Computed values

formula, space group, case, theory, result, observed
Ru2CuBe3, P-3m1, no spin, r2SCAN meta-GGA, bulk modulus B 209 GPa, -
RbClO4, I41/amd, -, DFT (PBE), density 2.86 g cm⁻³; formation energy with respect to competing phases 31 meV per atom; E_coh 3.08 eV/atom, RbClO4 (Pnma): density = 3.01 g/cm³
Rb2NaCoF6, Fm-3m, -, PBEsol+U+V, PBEsol+U+V d-orbital weight at the VBM 24 %; mean U_LR 5.30 eV; linear-response inter-site V averaged over the ligands 1.48 eV, -
Li₆Tc₄O₁₇, P1, NSP calculation, r2SCAN meta-GGA, density 3.46 g cm⁻³; E_coh 4.85 eV/atom, -
RbNaTe, P4/nmm, -, r2SCAN+rVV10, mean atomic volume 36.6 Å³ per atom, -
Cr₂F₅, C2/m, -, r2SCAN+U, calculated Eg (direct) 2.55 eV, -
CaSc₂ON₂, I4/mmm, -, r2SCAN meta-GGA, net magnetic moment μ 0.00 μ_B/atom, -
Sr2HfTiO6, R32, -, r2SCAN meta-GGA, mean atomic volume 12.8 Å³ per atom, -
SrCrBi, P4/nmm, -, r2SCAN meta-GGA, calculated band gap 0.00 eV, -
Fe₉Ge₃O₁₆, C2, -, r2SCAN meta-GGA, maximum local moment m_max 3.55 μB; magnetization 1.11 T; magnitude of the spin polarisation P at the Fermi energy 100 %; energy of the lowest non-ferromagnetic order relative to the ferromagnetic state -72.5 meV per magnetic atom, -
Ca₄FeO₅, I4/mmm, -, r2SCAN+U, mean atomic volume 13.1 Å³ per atom, -
RbInBr₄, I4₁/a, -, r2SCAN+rVV10, net magnetic moment μ 0.00 μ_B/atom, -